Simulation summary

1. wurtzite AlN (P63mc), Ca on Al's site next to Ca on Al's site, charge 0, spin 1, about C1 symmetry, nucleus: Al with 4 N at 1.85 to 1.95 Å, 4.93 Å from the atom with the most spin: HSE06 ²⁷Al nuclear quadrupole coupling constant (NQCC) 9.94 MHz, asymmetry parameter η 0.43, spin density integrated over the atom's Voronoi cell -0.001 electrons, PAW-sphere s spin population of the atom -0.002 electrons, integrated p spin density inside the atomic PAW sphere -0.005 electrons, integrated d spin density inside the atomic PAW sphere 0.003 electrons
2. sapphire (Al2O3), (Ga_Al–Va_Al) defect complex, charge 0, spin 3/2, about C1 symmetry, nucleus: Al with 6 O at 1.82 to 1.98 Å, 4.69 Å from the atom with the most spin, mean of 2 alike: DD-PBE0 on HSE06 geometries (remark: a state with opposed spins is lower; the ground state is unsure) ²⁷Al nuclear quadrupole coupling constant (NQCC) 3.19 MHz, spin density integrated over the atom's Voronoi cell -0.007 electrons